Computed values

formula, space group, system, method, remark, result
CdMg3S4, #215, "point defect Tl_Cd, 1-in-8 replacement", PBEsol+D3, "doubtful: the moment doesn't fit the electron count, so bands are partly filled on this k-mesh", total spin magnetic moment of the cell 0.750 μB; largest local magnetic moment (spin contribution) 0.180 μB
Ga2CuAuLa, #129, -, SOGGA, -, DOS near EF (about ±0.2 eV) 0.593 states/eV per atom
HgCd2Te3, #31, "(100) slab, film thickness 9.2 Å", HSE06, -, mean nearest-neighbour (NN) spacing 2.782 Å; slab thickness between the outermost nuclei 7.475 Å; shortest interatomic distance 2.767 Å
La2Sc3, R-3m, "(11-20) surface, 3.4 Å film", HSEsol, -, work function 2.75 eV
GaAl7N8, Fmm2, "neutral Al vacancy (site 3 of 4), 48-atom cell, from the pure elements", AM05, doubtful: it includes the strain energy of another functional's geometry, ΔEf 8.15 eV
Ge2Si3, C2/c, "(001) surface, 9.3 Å film, hydrogen-capped", PBEsol, -, valence band maximum below the vacuum level 4.81 eV
NiZrSi, #44, "(100) slab, film thickness 9.8 Å", r2SCAN, -, mean nearest-neighbour (NN) spacing 2.427 Å; slab thickness between the outermost nuclei 8.029 Å; shortest interatomic distance 2.257 Å
Ga2CuLaMg, #119, "(100) slab, film thickness 4.3 Å", r2SCAN, -, calculated band gap Eg 0.00 eV
Mg3Ir2Cu, Cmmm, "(100) surface, 6.4 Å film", r2SCAN, -, calculated band gap Eg 0.00 eV
Ta3W4Cr, P4/mmm, -, PET-OMat-S (machine-learned potential), -, softest optical mode frequency at q = 0 (negative if unstable) 52.06 cm⁻¹
Cu3Pt2, #12, "neutral point defect C_i, Cu-rich limit, 30-atom supercell", r2SCAN, -, ΔEf 2.23 eV
MgB2C2, #58, "(001) slab, film thickness 9.7 Å", PET-MAD-S 1.6 (machine-learned potential), -, surface formation energy 2.72 J m-2